Calculated properties

At the rev-vdW-DF2 level, GaLi2Rh (F-43m) (+2.4% equibiaxial strain in (001), other strain components zero) (remark: without LO-TO splitting) shows a highest zone-center phonon frequency of 414 cm-1.